Computed values

compound; symmetry; case; theory; formation enthalpy [eV]
HfFePd6; P4/mmm; neutral Pd monovacancy (next to 4 Hf and 8 Pd), supercell size: 32 atoms, reference: pure elements; r2SCAN meta-GGA; 1.94